formula & case & theory & remark & result \\
\hline
NaCl-type ZnO with Be substituting 4.17% of the cations & fully relaxed, single Zn₄₆Be₂O₄₈ SQS & DFT-r2SCAN & the same calculation in r2SCAN+rVV10 missed its lab check & energy relative to the wurtzite-type (B4) structure 241.2 meV per formula unit \\
bare, unpassivated (110) RuAl & surface Ru atom (bonded to H, 6 Al and 4 Ru, and to Cl of the adsorbate; 0.1 Å above the adsorbate-free surface's top heavy atom) beside reacted HCl (split into Cl (on Al and Ru) and H (on Ru)), adsorption density 1.00 nm⁻² & RPBE ΔSCF on r2SCAN+rVV10 geometries & its lab check passed, but had no case like this; its calibration, in a metal, may not carry over; other products may be lower & ruthenium 3d5/2 electron binding energy below the Fermi level after calibration against a single experimental peak 278.82 eV \\
dissociation step Mo(NH)Cl(ad) → MoCl(ad) + NH(ad) on β-Mo₂N(001) with mixed Mo/N termination & - & rev-vdW-DF2 & this method missed its lab check & ETS − EIS, with the adsorbed reactant as initial state 1.34 eV \\
gas-phase reaction Ta(OH) → Ta + OH & - & PBE0-D3(BJ) & not checked against measurements; spin-orbit coupling is treated only roughly & reaction enthalpy for bond cleavage at 298 K 450.0 kJ mol⁻¹; ΔrS(298 K, 1 bar) 109 J/(mol K) \\
Ru(0001) with 4.0 Cl per nm² on its terrace & etch step *RuCl + *Cl → RuCl2(g) (the Ru is an adatom, and takes Cl from the terrace), 1.01 nm² cell & rev-vdW-DF2//r2SCAN+rVV10 & not checked against measurements; the open-shell product is less sure; the product is barely a minimum & desorption energy of the gaseous reaction product 4.62 eV \\
reaction Co(tmeda)Cl2(g) + 8/3 SiH4(g) → CoSi2(s) + tmeda(g) + 2/3 SiHCl3(g) + 5 H2(g) & tmeda: tetramethylethylenediamine & rev-vdW-DF2 & this method missed its lab check, putting depositions too far uphill & electronic energy change of the reaction, ΔE -2.81 eV; thermodynamic driving force as ΔG of reaction at 200 °C, each gas at 1 bar -4.50 eV; thermodynamic driving force as ΔG of reaction at 300 °C, each gas at 1 bar -4.81 eV; thermodynamic driving force as ΔG of reaction at 400 °C, each gas at 1 bar -5.12 eV \\
Si(100)-(2×1), with one H on each dimer atom & reaction HfCp2Me2 → Hf(C5H5)2Me* + Me* (opening one of the surface's Si-Si bonds; HfCp2Me2 = bis(cyclopentadienyl)dimethylhafnium), 1.18 nm² cell & r2SCAN+rVV10 & this method missed its lab check on barriers; a lower path may exist & activation energy from the adsorbed state 2.06 eV; ETS relative to the separated reactants 1.54 eV \\
an isolated pair of neutral Ca and Ru atoms & lowest electronic state found, head-on collision, by centre-of-mass energy & scalar-relativistic PBE0 & not checked against measurements & r_min at 1 eV 1.736 Å; r_min at 3 eV 1.622 Å; r_min at 10 eV 1.452 Å; r_min at 30 eV 1.258 Å; r_min at 100 eV 1.015 Å; r_min at 300 eV 0.802 Å \\
amorphous oxide with a metal composition of In:Ga:Zn = 2:1:2 & O atom (neighbours Ga at 1.87 Å (which has 3 O), Ga at 1.97 Å (5 O), Zn at 2.06 Å (4 O), Zn at 2.35 Å (4 O); 2.5 Å from the defect) at an O vacancy (charge +1; the missing O was bonded to 2 Ga and 1 Zn; nearest metals Ga at 1.6 Å, Zn at 2.2 Å, Ga at 2.7 Å, Zn at 2.9 Å and Ga at 3.4 Å) & DFT-r2SCAN & a learned potential made the glass; this form is never the stable one in HSE06 & site-projected s spin magnetisation (PAW sphere) 0.005 electrons; np↑ − np↓ within the atomic PAW sphere 0.044 electrons \\
amorphous SiO2 with 4.1 OH per nm² & C atom (in a molecule with no bond to the surface; bonded to 2 H and 2 C; one of 2 alike) of intact adsorbed BuOH, coverage 0.69 per nm² & r2SCAN ΔSCF on r2SCAN+rVV10 geometries & its lab check passed, but had no case like this; one small patch, and a learned potential made the glass; the surface is metastable, as it has a lower form & C 1s core-electron binding energy (CEBE) from the adsorbate-free substrate's vacuum level on a scale anchored to one measured line 289.70 eV \\
gas-phase reaction [BeEt2]2 → 2 BeEt2 & - & CCSD(T)//PBE0-D3(BJ) & not checked against measurements & Δ_dissH(298 K) 100.7 kJ mol⁻¹ \\
aqueous species Ba(HO₂)(H₂O)₈⁺ & capped square antiprismatic, singlet, ligand bound by 1 O, protonated at O; ligand, in any protonation state: peroxide & ωB97M-V/SMD//B3LYP-D4 with no outer waters & - & intrinsic atomic orbital partial charge on barium 1.83 e; HO₂ ligand charge (IAO) -0.75 e; mean q_IAO per H₂O ligand -0.01 e; charge of the most positive hydrogen atom in the intrinsic atomic orbital basis 0.422 e \\